DFT results

| Crystal | Space group | System | Method | Result |
|---|---|---|---|---|
| Cs2 K1 Mg2 Te4 Tl1 | Cm, no. 8 | applied [100]–[010] shear of +4.5% | HSE06 | theoretical band gap 2.34 eV |
| Au4 In1 | I4/m, no. 87 | - | BEEF-vdW | cell volume per atom 19.4 Å³/atom |